Calculated properties

crystal & space group & theory & result \\
\hline
Au3Zn & Cmce & DFT (r2SCAN) & ⟨q_Bader⟩(Au) -0.23 e; ⟨q_Bader⟩(Zn) 0.69 e \\
Ba₂CmTaO₆ & No. 148 & r2SCAN shifted to the HSE06 gap & absorption threshold for vertical transitions at α = 1 μm⁻¹ 4.52 eV; calculated absorption onset relative to the band gap 0.05 eV; absorption threshold for vertical transitions at α = 10 μm⁻¹ 4.64 eV; coefficient of direct absorption for 589 nm light 0.00 per μm; ideal PCE at 0.5 μm absorber thickness (direct transitions only) 0.0 % \\